First-principles data

Tl2ZnI3Cl in P2_1 was studied in PET-OMAD-S (machine-learned potential), where its Debye temperature ΘD from the average sound velocity equals 89.26 K.

Ag substituting for Li in LiPdAl2 in Fm-3m (1 in 8) was studied in r2SCAN, where its DOS within ~0.4 eV of EF equals 0.204 states/eV per atom.

Within PBE, V_In^{×} in GaInSb2 in P3m1 (36 atoms per supercell, pure elements as reference) is found to have a formation energy of 1.84 eV.

TaNb in Pm-3m was studied in r2SCAN, where its polycrystalline shear wave velocity equals 1.991 km/s and its Debye temperature ΘD from the average sound velocity equals 254.9 K. Measurements on Nb0.5Ta0.5 (alloy, Im-3m) find a Debye temperature of 261 K.